{"formula": "CsScS2(11-20)", "sg": "P6_3/mmc, No. 194", "case": "film thickness 9.6 Å", "xc": "r2SCAN+rVV10", "γ_surf [J/m²]": 0.60}
{"formula": "Sc5HfN4(100)", "sg": "C2/m, No. 12", "case": "film thickness 20.2 Å", "xc": "DFT (PBEsol)", "γ_surf [J/m²]": 1.24}
{"formula": "SrMg5P4", "sg": "P-3m1", "case": "(11-20) surface, 8.4 Å film", "xc": "HISS", "remark": "doubtful: it includes the strain energy of another functional's geometry", "γ_surf [J/m²]": 0.92}
{"formula": "PdNi2Si4(11-20)", "sg": "R-3m, No. 166", "case": "film thickness 9.1 Å", "xc": "HSE06 hybrid DFT", "remark": "doubtful: it includes the strain energy of another functional's geometry", "γ_surf [J/m²]": 1.52}
{"formula": "Ga6P2As3Sb(010)", "sg": "Cm, No. 8", "case": "film thickness 12.0 Å", "xc": "MACE-MPA-0 (machine-learned potential)", "γ_surf [J/m²]": 0.53}
{"formula": "Ca2O2Cl3", "sg": "C2/m", "case": "(010) surface, 4.0 Å film", "xc": "MACE-MPA-0 (machine-learned potential)", "γ_surf [J/m²]": 0.19}
{"formula": "CaIrGaAl", "sg": "C2/m", "case": "(001) surface, 14.2 Å film", "xc": "HSE06 hybrid DFT", "remark": "doubtful: it includes the strain energy of another functional's geometry", "γ_surf [J/m²]": 1.06}
{"formula": "TiCoNiZn(110)", "sg": "F-43m, No. 216", "case": "film thickness 8.1 Å", "xc": "HISS", "remark": "doubtful: it includes the strain energy of another functional's geometry", "γ_surf [J/m²]": 2.12}
{"formula": "TaPt", "sg": "P4/nmm", "case": "(110) surface, 9.4 Å film", "xc": "HSE12s", "remark": "doubtful: it includes the strain energy of another functional's geometry", "γ_surf [J/m²]": 2.32}
{"formula": "Y2PdGe2", "sg": "P4/mbm", "case": "(100) surface, 13.5 Å film", "xc": "r2SCAN meta-GGA", "γ_surf [J/m²]": 1.27}
{"formula": "CaSn2Te3", "sg": "P-3m1", "case": "(10-10) surface, 11.6 Å film", "xc": "DFT (PBEsol)", "γ_surf [J/m²]": 0.48}
{"formula": "TiVWMn(110)", "sg": "F-43m, No. 216", "case": "film thickness 10.6 Å", "xc": "HSE06 hybrid DFT", "remark": "doubtful: it includes the strain energy of another functional's geometry", "γ_surf [J/m²]": 2.86}